GGA-PBEsol gives the (001) monoclinic PdSeS surface [No. 14] (film thickness 8.5 Å) an average nearest-neighbour interatomic distance of 2.267 Å, a distance between the top and bottom atomic planes of the slab of 6.296 Å and a minimum distance between any two atoms of 2.033 Å.

GGA-PBE gives the (11-20) rhombohedral Cd<sub>5</sub>STe<sub>4</sub> surface [No. 160] (film thickness 4.6 Å) an average nearest-neighbour interatomic distance of 2.701 Å, a distance between the top and bottom atomic planes of the slab of 2.973 Å and a minimum distance between any two atoms of 2.489 Å.

r2SCAN+D3(BJ) predicts that a two-dimensional crystal of orthorhombic MoSeTe [No. 31] (1 monolayer) has an average nearest-neighbour interatomic distance of 2.604 Å, a z<sub>max</sub> − z<sub>min</sub> of the atomic positions of 3.908 Å, a lattice constant a of 3.364 Å and a b lattice parameter of 6.109 Å.

GGA-PBEsol predicts that a (001)-oriented slab of TiAl<sub>2</sub> (~12 Å thick, outermost Al replaced by Pt) has an average nearest-neighbour interatomic distance of 2.672 Å, a z<sub>max</sub> − z<sub>min</sub> of the atomic positions of 10.11 Å and a first-neighbor distance from a substitutional site to the film's host atoms of 2.583 Å.